Simulation summary

formula & space group & system & theory & result \\
\hline
In3PSb2 & Cm & (010) surface, 20.1 Å film & PBEsol & calculated smallest valence-to-conduction band gap at the same k-point 0.296 eV \\
monoclinic YCuS$_2$ & P2$_1$/c & neutral vacant copper site, 32-atom cell, μ$_i$ = μ$_i$(pure element) & r2SCAN+rVV10 & formation energy E$_f$ 0.6 eV \\
monoclinic nickel tungsten oxide & P2$_1$/c & - & PBEsol & net spin moment 0.3 μB per atom \\
tetragonal NbSn$_2$ & I4/mmm & (100) slab, t$_{film}$ = 5.4 Å & HSEsol & DOS within ~0.2 eV of E$_F$ 0.482 states/eV per atom \\